Computed values

face-centered cubic Zr, (111)-oriented surface; r2SCAN; workfunction: 4.33 eV; vs experiment: Zr (P63/mmc): work function = 4 eV (approximate mid-value of reported values)
Bi3RhRb [P2_1/m]; r²SCAN+rVV10; energy width of the hyperbolic regime: 0.00 eV; chroma C*: 1; CIE L*: 72; a* (redness/greenness): 1; b*: 0.0; lowest plasma energy ħω_p over all polarisations: 1.25 eV